r²SCAN+rVV10//rev-vdW-DF2 run on reaction Al(acac)(CH3)* → Al(acac)* + CH3* on Mo(111), acac: acetylacetonate (remark: this method puts whole depositions too far uphill) finished: reaction energy (each species adsorbed separately) = 0.15 eV
DFT-r2SCAN run on wurtzite Al0.75Sc0.25N with La on 8.33% of the cation sites, (0001) film at 0% biaxial strain, one quasi-random Al32Sc12La4N48 cell, single domain (remark: not checked against measurements) finished: piezoelectric constant e33 = 2.20 C/m², piezoelectric constant e31 = -0.62 C/m², piezoelectric constant e15 = -0.42 C/m², piezoelectric constant e31,f of a clamped film = -1.72 C/m²